Ga$_{2}$TeSe [R3m, #160] by LDA (remark: doubtful: it includes the strain energy of another functional's geometry) -> formation energy -0.42 eV per atom
Ga3B3As5N [P31m] by LDA (remark: doubtful: it includes the strain energy of another functional's geometry) -> formation energy -0.10 eV per atom